Computed values

At the HISS level, tetragonal NbV$_2$Ga$_2$ (space group #127) shows an electronic density of states near the Fermi level (within about 0.4 eV) of 0.381 states/eV per atom.
At the r2SCAN level, Ti-site Sr ($\mathrm{Sr_{Ti}}$) in CsCl-type TiRu (1/16 substitution) shows an a of 3.094 angstrom, a mean dopant–neighbour distance over the 8 closest atoms of 2.806 angstrom and a per-atom volume change ΔV/V$_0$ of 2.686 %.
At the PET-OMat-S (machine-learned potential) level, Zn substituting for Cu in Sr3Cu2Ga7 (space group C2/m) (1 in 6) shows a substitution energy of 0.04 eV.
At the PBEsol level, a (100) slab of tetragonal RbGdTe$_4$ (space group #125) (slab thickness = 13.5 Å) shows a magnetization M of 1.17 Bohr magnetons per atom.
At the HSE12s+SOC level, a (11$\bar{2}$0) slab of trigonal HfWN (space group #156) (slab thickness = 6.2 Å) shows a work function φ of 3.22 eV.
At the PBEsol level, Y-site Bi ($\mathrm{Bi_{Y}}$) (next to 5 P and 1 Se) in tetragonal Y$_4$P$_3$Se (space group #139) (1/16 substitution) shows a substitution energy of 4.23 eV.
At the revTPSS level, rhombohedral Ba$_2$AuO$_2$I (space group #166) shows a theoretical smallest direct gap of 2.323 eV.
At the PET-OMat-S+D3(BJ) (machine-learned potential) level, a neutral As-site vacancy ($\mathrm{V_{As}}$) (site 1 of 2) in trigonal Ga$_3$NPAs (space group #156) (36-atom supercell, referenced to the pure elements) shows a formation energy E$_f$ of 1.58 eV.
At the r2SCAN level, Al-site Be ($\mathrm{Be_{Al}}$) in C11b Cr$_2$Al (space group #139) (11.1% Be-doped) shows an a of 2.926 angstrom, a lattice parameter c of 8.537 angstrom, a mean dopant–neighbour distance over the 14 closest atoms of 2.678 angstrom and a per-atom volume change ΔV/V$_0$ of -1.357 %.
According to PET-OMat-S (machine-learned potential), a (110) slab of cubic NbFeIrAl (space group #216) (slab thickness = 6.4 Å) has a surface energy of 2.03 J/m2.
At the optB88-vdW level, the (10-10) surface of LuAgSn (space group P63mc) (8.0 Å film) shows a theoretical energy gap of 0.00 eV.
At the PBEsol level, Y-site La ($\mathrm{La_{Y}}$) in rhombohedral YSc$_2$Pd$_4$In (space group #166) (1/4 substitution) shows an a of 4.689 angstrom, a lattice parameter c of 23.07 angstrom, a mean dopant–neighbour distance over the 8 closest atoms of 2.939 angstrom and a per-atom volume change ΔV/V$_0$ of 1.134 %.